When the (100) facet of Cu<sub>2</sub>GaAsSe<sub>4</sub> (I-42m, no. 121) (5.7-Å-thick slab) is calculated with HSE06 (remark: doubtful: it includes the strain energy of another functional's geometry), the surface formation energy is 0.5 J/m2. We ran r2SCAN+rVV10 on the Zn<sub>Ni</sub> defect in TiNiAg (I4mm, no. 107) (1 of 9 replaced) and found that its substitution energy is 0.4 eV. We ran PET-OMat-S (machine-learned potential) on the (110) facet of V<sub>2</sub>CrCo (P4/mmm, no. 123) (4.1-Å-thick slab) and found that its surface formation energy is 2.6 J/m2. We ran HSE06 on the Mg<sub>In</sub> defect in PdAu<sub>2</sub>In (I-4m2, no. 119) (1 of 8 replaced) and found that its substitution energy is -0.8 eV. We ran r2SCAN+SOC on the neutral Mg<sub>Pd</sub> defect (site 3 of 5) in MgZr<sub>3</sub>Pd<sub>12</sub> (P4/mmm, no. 123) (relative to the pure elements, supercell of 32 atoms) (remark: doubtful: it includes the strain energy of another functional's geometry) and found that its defect formation enthalpy ΔH<sub>f</sub> is 1.0 eV. When IrPt<sub>3</sub>Sb<sub>8</sub> (R-3, no. 148) is calculated with HSE06 (remark: doubtful: it includes the strain energy of another functional's geometry), the enthalpy of formation is -0.6 eV per atom. When the neutral V<sub>In</sub> defect in ordered In<sub>0.25</sub>Al<sub>0.75</sub>P (P-4m2, no. 115) (relative to the pure elements, supercell of 64 atoms) is calculated with r2SCAN+D3(BJ)-ATM, the defect formation enthalpy ΔH<sub>f</sub> is 4.5 eV. When a neutral Hf vacancy (site 4 of 4) in Hf4PtSe6Te4 (P3m1) (45-atom cell) is calculated with MS-B86bl, the density of electronic states g(E) within roughly 0.4 eV on either side of the Fermi level is 0.183 states/eV per atom. We ran r2SCAN+rVV10 on the (010) facet of Pb<sub>3</sub>Zn<sub>2</sub>S<sub>5</sub> (C2/m, no. 12) (8.2-Å-thick slab) and found that its IP is 5.2 eV. When Ru<sub>2</sub>Co<sub>3</sub>NiAl<sub>6</sub> (Pmmm, no. 47) is calculated with r2SCAN, the density of electronic states g(E) within roughly 0.4 eV on either side of the Fermi level is 0.378 states/eV per atom. When the (110) facet of LaHfRh<sub>2</sub> (P4/mmm, no. 123) (9.2-Å-thick slab) is calculated with r2SCAN+SOC, the theoretical E<sub>gap</sub> is 0.0 eV. We ran HSE06 on the (110) facet of Mg<sub>3</sub>Gd (Fm-3m, no. 225) (7.7-Å-thick slab) (remark: not the ground state) and found that its total magnetic moment per atom is 2.0 μ_B/atom.